Simulation summary

According to HSE06 on r2SCAN geometries, an In atom (bonded to 6 O; 2.85 Å from the defect) at interstitial H (charge -1; as H on metal; nearest metals In at 1.8 Å, In at 2.1 Å, In at 2.8 Å, In at 2.8 Å and In at 2.8 Å) in amorphous InGaZnO_x (In/Ga/Zn molar ratio 10/1/1) (remark: such values missed their lab check, which had only other elements; a learned potential made the glass; usually not the lowest form at this charge) has a quadrupole coupling C_Q of ¹¹⁵In of -185 MHz. According to HSE06-D3//r2SCAN+rVV10, CO adsorbed on amorphous Si3N4 with 4.3 NH2 and 4.3 NH per nm² (coverage 0.86 per nm², intact) (remark: not checked against measurements; one small patch, and a learned potential made the glass; the surface is metastable, as it has a lower form; at best metastable, as a reacted form is lower in r2SCAN+rVV10) has an adsorption energy (negative if bound) of -0.28 eV.